Substitutional Sc on the Zr site (next to 6 S) in Hf3Zr2S6Se4 (space group P3m1) (substitution level 1/6) was studied in r2SCAN+rVV10 (remark: doubtful), where its M_tot per cell equals 0.164 Bohr magnetons and its largest on-site spin moment equals 0.018 Bohr magnetons.

A neutral Na vacancy in CsNa2Bi (space group R-3m) (cell size N_atoms = 32) was studied in r2SCAN+D4 (remark: doubtful: the moment doesn't fit the electron count, so bands are partly filled on this k-mesh), where its M_tot per cell equals 0.778 Bohr magnetons and its largest on-site spin moment equals 0.160 Bohr magnetons.

Within LDA, substitutional Ag on the Cd site (site 1 of 3) in Mg2Cd3ZnS6 (space group P3m1) (substitution level 1/12) (remark: doubtful: the moment doesn't fit the electron count, so bands are partly filled on this k-mesh) is found to have a M_tot per cell of 0.531 Bohr magnetons and a largest on-site spin moment of 0.114 Bohr magnetons.

A neutral As vacancy (site 2 of 6) in GaAl6PAs6 (space group R3m) (cell size N_atoms = 42) was studied in PBEsol+D3(BJ) (remark: doubtful: the moment doesn't fit the electron count, so bands are partly filled on this k-mesh), where its M_tot per cell equals 0.751 Bohr magnetons and its largest on-site spin moment equals 0.184 Bohr magnetons.